Computed values

r²SCAN gives Na2Mg2NiH6 in No. 62 a per-atom electron population of the occupied Ni(3d) states of 9.1, a band center ε_3d − E_VBM of occupied Ni states of -1.47 eV, a per-atom electron population of the occupied H(1s) states of 1.5 and a band center ε_1s − E_VBM of occupied H states of -4.58 eV.

r2SCAN+U predicts that K5PuF9 in No. 36 has a per-atom electron population of the occupied K(3p) states of 6.0, a band center ε_3p − E_VBM of occupied K states of -10.59 eV, a per-atom electron population of the occupied Pu(6d) states of 1.2, a band center ε_6d − E_VBM of occupied Pu states of -3.13 eV, a per-atom electron population of the occupied Pu(5f) states of 4.5 and a band center ε_5f − E_VBM of occupied Pu states of -0.96 eV.